harmonic transition-state theory on RPBE//rev-vdW-DF2 gives the reaction Me-amd* → CH3CNCH3* + CH3N* on Si-terminated IrSi(011) (axes b < a < c) (Me-amd: N,N'-dimethylacetamidinate) a log10 of the forward rate constant in s⁻¹ at 200 °C of -0.7, a log10 of the forward rate constant in s⁻¹ at 300 °C of 1.6, a log10 of the forward rate constant in s⁻¹ at 400 °C of 3.3 and a log10 of the site-normalized backward rate constant in s⁻¹ at unit coverages, 300 °C of 8.6.
harmonic transition-state theory on RPBE//rev-vdW-DF2 gives the reaction C2H2* → 2 CH* on Hf/N-terminated HfN(100) (remark: the program warned about an electronic state) a log10 of the forward rate constant in s⁻¹ at 200 °C of -18.4, a log10 of the forward rate constant in s⁻¹ at 300 °C of -13.0, a log10 of the forward rate constant in s⁻¹ at 400 °C of -9.2, a log10 of the site-normalized backward rate constant in s⁻¹ at unit coverages, 300 °C of 4.5 and a log10 of the reactive sticking coefficient at 300 °C of -16.9.
harmonic transition-state theory on RPBE//rev-vdW-DF2 gives the reaction TaH3Cp2* → TaH2Cp2* + H* on Si-terminated TaSi2(10-12) (remark: it probably has a faster way to split) a log10 of the forward rate constant in s⁻¹ at 200 °C of 8.9, a log10 of the forward rate constant in s⁻¹ at 300 °C of 9.5, a log10 of the forward rate constant in s⁻¹ at 400 °C of 9.9, a log10 of the site-normalized backward rate constant in s⁻¹ at unit coverages, 300 °C of 2.9 and a log10 of the reactive sticking coefficient at 300 °C of -8.3.
harmonic transition-state theory on rev-vdW-DF2 gives the elementary step *Al(CH₃CH(CH₂)CH₃)F₂ → *Al(CH₃CH(CH₂)CH₃)F + *F on RhAl(110) (Al/Rh-terminated) (remark: this method missed its lab check on barriers) a log10 of the forward rate constant in s⁻¹ at 200 °C of 6.4, a log10 of the forward rate constant in s⁻¹ at 300 °C of 7.7, a log10 of the forward rate constant in s⁻¹ at 400 °C of 8.6, a log10 of the site-normalized backward rate constant in s⁻¹ at unit coverages, 300 °C of 11.8 and a log10 of the reactive sticking coefficient at 300 °C of 0.0.
harmonic transition-state theory on rev-vdW-DF2 predicts that the reaction Al(CH3CH(CH2)CH3)(Cp)* → Al(CH3CH(CH2)CH3)* + (Cp)* on Al-terminated Al3Ti(110) (remark: this method missed its lab check on barriers; the saddle has no imaginary mode on a rigid slab) has a log10 of the forward rate constant in s⁻¹ at 200 °C of 10.1, a log10 of the forward rate constant in s⁻¹ at 300 °C of 10.5, a log10 of the forward rate constant in s⁻¹ at 400 °C of 10.8 and a log10 of the site-normalized backward rate constant in s⁻¹ at unit coverages, 300 °C of 9.2.
harmonic transition-state theory on rev-vdW-DF2 gives the reaction AlHI2* → AlI2* + H* on Al/Ir-terminated IrAl(110) (remark: this method missed its lab check on barriers; a bond is so stretched that an adsorbate may be little more than its pieces) a log10 of the forward rate constant in s⁻¹ at 200 °C of 11.7, a log10 of the forward rate constant in s⁻¹ at 300 °C of 12.0 and a log10 of the forward rate constant in s⁻¹ at 400 °C of 12.2.
harmonic transition-state theory on RPBE//rev-vdW-DF2 predicts that the surface reaction TiCl₂(ads) + H(ads) → TiCl(ads) + HCl(ads) on Si-terminated C49 TiSi₂(021) (a < c < b setting) (remark: only an estimate, as no saddle converged) has a common logarithm of the rate constant of the forward reaction in s⁻¹ per site, at 200 °C and unit coverages of 3.4, a common logarithm of the rate constant of the forward reaction in s⁻¹ per site, at 300 °C and unit coverages of 5.4, a common logarithm of the rate constant of the forward reaction in s⁻¹ per site, at 400 °C and unit coverages of 6.8 and a log10 of the site-normalized backward rate constant in s⁻¹ at unit coverages, 300 °C of 12.3.
harmonic transition-state theory on r2SCAN+rVV10//rev-vdW-DF2 predicts that the reaction SiH4* → SiH3* + H* on Ni/Si-terminated NiSi(010) (axes b < a < c) (remark: the same calculation in rev-vdW-DF2 missed its lab check on barriers) has a log10 of the forward rate constant in s⁻¹ at 200 °C of 11.6, a log10 of the forward rate constant in s⁻¹ at 300 °C of 11.9, a log10 of the forward rate constant in s⁻¹ at 400 °C of 12.1 and a log10 of the reactive sticking coefficient at 300 °C of 0.0.
harmonic transition-state theory on RPBE//rev-vdW-DF2 predicts that the elementary step MoO₂Cl* → MoO₂* + Cl* on β-Mo₂N(001) (Mo/N termination) has a log10 of the forward rate constant in s⁻¹ at 200 °C of 7.7, a log10 of the forward rate constant in s⁻¹ at 300 °C of 8.6, a log10 of the forward rate constant in s⁻¹ at 400 °C of 9.3 and a log10 of the site-normalized backward rate constant in s⁻¹ at unit coverages, 300 °C of 5.9.
harmonic transition-state theory on RPBE//rev-vdW-DF2 predicts that C₂H₂* → 2 CH* on N-precovered Rh(111) (4.0 N/nm²) (1.01 nm² cell) (remark: the saddle has no imaginary mode on a rigid slab; DFT didn't follow the whole path) has a log10 of the forward rate constant in s⁻¹ at 200 °C of 6.2, a log10 of the forward rate constant in s⁻¹ at 300 °C of 7.4, a log10 of the forward rate constant in s⁻¹ at 400 °C of 8.2 and a log10 of the site-normalized backward rate constant in s⁻¹ at unit coverages, 300 °C of 5.9.
harmonic transition-state theory on optB88-vdW//rev-vdW-DF2 predicts that the reaction Ru(C6H6)(chd)* + O* → Ru(cyclo[CCHCHCHCHCH])(chd)* + OH* on Ru(0001) (chd: 1,3-cyclohexadiene) (remark: the same calculation in rev-vdW-DF2 missed its lab check on barriers) has a common logarithm of the rate constant of the forward reaction in s⁻¹ per site, at 200 °C and unit coverages of -1.9, a common logarithm of the rate constant of the forward reaction in s⁻¹ per site, at 300 °C and unit coverages of 0.6, a common logarithm of the rate constant of the forward reaction in s⁻¹ per site, at 400 °C and unit coverages of 2.5 and a log10 of the site-normalized backward rate constant in s⁻¹ at unit coverages, 300 °C of -14.8.
harmonic transition-state theory on r2SCAN+rVV10//rev-vdW-DF2 predicts that splitting of CHCHCCHCHC* into co-products CCHCHC* and C₂H₂* on the (0001) face of cobalt (remark: the same calculation in rev-vdW-DF2 missed its lab check on barriers; its magnetic state may differ from rev-vdW-DF2's) has a log10 of the forward rate constant in s⁻¹ at 200 °C of 3.5, a log10 of the forward rate constant in s⁻¹ at 300 °C of 5.2, a log10 of the forward rate constant in s⁻¹ at 400 °C of 6.4 and a log10 of the site-normalized backward rate constant in s⁻¹ at unit coverages, 300 °C of 2.9.
harmonic transition-state theory on rev-vdW-DF2 predicts that the reaction Nb(CH3NCH2)(N(CH3)2)4* → Nb(N(CH3)2)4* + CH3NCH2* on Si-terminated NbSi2(10-12) (remark: this method missed its lab check on barriers; the barrier may be far too high, as the path may not begin at the reactant's lowest pose) has a log10 of the forward rate constant in s⁻¹ at 200 °C of 5.3, a log10 of the forward rate constant in s⁻¹ at 300 °C of 6.7, a log10 of the forward rate constant in s⁻¹ at 400 °C of 7.6 and a log10 of the site-normalized backward rate constant in s⁻¹ at unit coverages, 300 °C of -4.4.
harmonic transition-state theory on optB88-vdW//rev-vdW-DF2 predicts that the reaction SiN* → N* + Si* on Al-terminated RuAl(100) (remark: the same calculation in rev-vdW-DF2 missed its lab check on barriers) has a log10 of the forward rate constant in s⁻¹ at 200 °C of -0.9, a log10 of the forward rate constant in s⁻¹ at 300 °C of 1.5, a log10 of the forward rate constant in s⁻¹ at 400 °C of 3.2 and a log10 of the site-normalized backward rate constant in s⁻¹ at unit coverages, 300 °C of 3.4.
harmonic transition-state theory on r2SCAN+rVV10//rev-vdW-DF2 predicts that the hydrogenation of hfac* by H₂O* to hfacH* and OH* on Ir(211) (Hhfac: hexafluoroacetylacetone (enol), hfac: hexafluoroacetylacetonate) (remark: the same calculation in rev-vdW-DF2 missed its lab check on barriers) has a common logarithm of the rate constant of the forward reaction in s⁻¹ per site, at 200 °C and unit coverages of 10.1, a common logarithm of the rate constant of the forward reaction in s⁻¹ per site, at 300 °C and unit coverages of 10.2, a common logarithm of the rate constant of the forward reaction in s⁻¹ per site, at 400 °C and unit coverages of 10.3 and a log10 of the site-normalized backward rate constant in s⁻¹ at unit coverages, 300 °C of 8.3.
harmonic transition-state theory on r2SCAN+rVV10//rev-vdW-DF2 gives the reaction MoBr2* → MoBr* + Br* on Mo(111) (remark: the same calculation in rev-vdW-DF2 missed its lab check on barriers; the saddle is mainly another motion than the bond's breaking) a log10 of the forward rate constant in s⁻¹ at 200 °C of 10.7, a log10 of the forward rate constant in s⁻¹ at 300 °C of 11.1, a log10 of the forward rate constant in s⁻¹ at 400 °C of 11.3 and a log10 of the site-normalized backward rate constant in s⁻¹ at unit coverages, 300 °C of 9.0.